the gas-phase dissociative ionization e⁻ + ReO2(NMe2) → ReO2 + NMe2⁺ + 2 e⁻
functional: r2SCAN-D4//ωB97X-D3(BJ)
remark: not checked against measurements; a ground state's spin is unsure; the ion is taken intact, though it has a lower isomer
thermodynamic energy threshold E_thr at 0 K: 12.95 eV

the reaction CoHCl* → CoCl* + H* on Al/Co-terminated CoAl(110)
functional: rev-vdW-DF2
remark: this method puts whole depositions too far uphill; the program warned about an electronic state
ΔE_rxn (species adsorbed separately): -0.32 eV

amorphous In-Ga-Zn oxide (In:Ga:Zn = 1:1:2), O atom (neighbours Zn at 1.90 Å (which has 4 O), Zn at 1.91 Å (4 O), Zn at 1.97 Å (4 O); 3.0 Å from the defect) at an O vacancy holding one H (charge -1; as H on metal; the missing O was bonded to 2 Ga and 1 Zn; nearest metals Ga at 1.6 Å, Zn at 2.0 Å, In at 3.0 Å, Zn at 3.2 Å and Zn at 3.4 Å)
functional: DFT-r2SCAN
remark: such values missed their lab check; a learned potential made the glass; it may ionize in a larger cell; metals trap two of the electrons, and in HSE06 such forms are almost never as stable as charge +1; includes a lasting rearrangement of the glass
electric quadrupole coupling constant C_Q of the O-17 nucleus: 4.67 MHz
asymmetry parameter η of the electric field gradient tensor: 0.37

4-cation-layer rutile (P42/mnm) GeO₂(101) slab in vacuum, clean surface
functional: LDA on r2SCAN+rVV10 geometries
remark: not checked against measurements
specific surface energy (mean of both faces): 1.94 J/m²
relative energy with respect to the bulk rutile phase (P42/mnm): 699.9 meV per cation
magnitude of the vacuum potential step across the slab: 0.00 eV

amorphous oxide of In and Ga in the atomic ratio 1:2, In atom (bonded to 6 O; to 5 O without the defect; 4.00 Å from the defect) at interstitial H (charge -1; as a hydroxyl; nearest metals In at 2.6 Å, In at 2.8 Å, Ga at 2.9 Å, Ga at 3.0 Å and Ga at 3.4 Å)
functional: LAK on r2SCAN geometries
remark: such values missed their lab check, which had only other elements; a learned potential made the glass; metals trap two of the electrons, and in HSE06 such forms are almost never as stable as charge +1
C_Q(¹¹⁵In): -230 MHz

P21/c HfO₂ with 6.25% of the cations replaced by Sc, charge-balanced by O vacancies at 1.56% site concentration, fully relaxed, single Hf₃₀Sc₂O₆₃ SQS
functional: r2SCAN+rVV10
average dynamical charge of Sc, Born (transverse): 3.86 e
average dynamical charge of Hf, Born (transverse): 5.11 e
average dynamical charge of O, Born (transverse): -2.56 e

fluorinated (1̄11) facet of m-HfO₂ carrying 18.3 F per square nanometre, ligand transfer F* + AlCl(CH3)2 → CH3* + AlFCl(CH3), which hands CH3 to a top Hf atom (originally bonded to 5 F and 3 O), periodic surface cell, 1.31 nm² in area
functional: RPBE//r2SCAN+rVV10
remark: not checked against measurements; other bonds change too; the starting site has a lower form; the surface is metastable, as it has a lower form
reaction energy ΔE = E(separated products) − E(separated reactants): 0.49 eV
reaction energy before product desorption, relative to the separated reactants: 0.48 eV
ΔE_des of the gaseous product: 0.01 eV

AsGa (F4̄3m), ordered alloy with Sb substituting for 1 of 4 As atoms, neutral Ga₄As₃Sb supercell, space group P4̄3m
functional: DFT-r2SCAN
average cell edge a reduced to the host unit cell: 5.791 Å
(V_alloy − V_host) per Sb atom: 11.9 Å3

bare TiN(100), reaction [CH3O]* + Ru(dmbd)(CO)3 → [CH3O]Ru(dmbd)(CO)2* + CO (Ru(dmbd)(CO)3 = tricarbonyl(2,3-dimethylbutadiene)ruthenium) at a full inhibitor layer of trimethoxy(propyl)silane (bound by Si(nPr)(OMe)3 → SiC5H13O2* + CH3O*; 1.7 per nm²), 1.78 nm² cell, gas at 10 Pa
functional: transition-state theory on rev-vdW-DF2//r2SCAN+rVV10
remark: not checked against measurements; with estimated vibrations
log10 of the backward rate constant (s⁻¹) at 250 °C: 4.7
log10 of the fraction of impinging molecules that react at 250 °C: -27.6

surface reaction MoOCl₃* + Al* ⟶ MoOCl₂* + AlCl* on the Mo(110) slab
functional: RPBE//rev-vdW-DF2
remark: this method puts whole depositions too far uphill
ΔE_rxn (species adsorbed separately): -0.63 eV

Cu at an Ru site in a-Ru₅₀Zr₅₀, arithmetic mean over sites
functional: RPBE on r2SCAN geometries
remark: the same calculation in r2SCAN missed its lab check; a learned potential made the glass; sites were chosen for an easy hop of the host's atom
ΔQ relative to Ru self-diffusion (ΔEm − Eb, vacancy mechanism, Eb > 0 for attraction): 0.04 eV

amorphous oxide of In and Ga in the atomic ratio 1:1, Ga atom (bonded to 5 O; to 6 O without the defect; 3.37 Å from the defect) at an O vacancy holding one H (charge -1; as H on metal; the missing O was bonded to 3 In and 1 Ga; nearest metals In at 2.0 Å, Ga at 2.1 Å, In at 2.2 Å, In at 2.4 Å and Ga at 3.2 Å)
functional: LAK on r2SCAN geometries
remark: such values missed their lab check; a learned potential made the glass; it may ionize in a larger cell; metals trap two of the electrons, and in HSE06 such forms are almost never as stable as charge +1
⁷¹Ga C_Q: 16.9 MHz